Simulation summary

At the rev-vdW-DF2 level, the band of the rock of SiH3 bonded to Ge (2 modes per cell) at the reacting site after the step SiH4(g) → SiH3* + H* (at the two atoms of one dimer (bare Ge and bare Ge)) on otherwise hydrogen-saturated 2×1 silicon (001) surface (2.4 nm² supercell) (remark: the product may have lower forms) shows an intensity-weighted mean harmonic frequency of 487 cm-1.
At the rev-vdW-DF2 level, the band of the antisymmetric Hf-O stretch of O bonded to C and Hf (one mode per cell) at the reacting site after the step O-H* + Hf(OMe)4 → O-Hf(OMe)3* + MeOH on α-cristobalite SiO2(101) with 4.9 single silanols per nm² (1.6 nm² cell) (remark: such values missed their lab check in r2SCAN+rVV10; the product may have lower forms; less sure, as it couples to atoms that were held) shows a vibrational frequency in the harmonic approximation of 453 cm-1.